Crystal	Symmetry	Method	Remark	Magnetic moment per atom [μ_B/atom]
triclinic LaVS4	#2	r2SCAN+rVV10	the magnetic order is undecided	0.2
triclinic MnCu4C2S2	#2	r2SCAN+rVV10	the magnetic order is undecided	0.2
triclinic CuGaMoO5	#2	r²SCAN	-	0.0
monoclinic Fe5O8	#14	r2SCAN+U	-	0.0
trigonal Ag3InHfO5	#162	r²SCAN	-	0.0
monoclinic NaBaAlO3	#15	r²SCAN	-	0.0
trigonal CoGeNS2	#147	r2SCAN+rVV10	-	0.0
orthorhombic Ca3LaMnBi5	#38	r²SCAN	-	0.0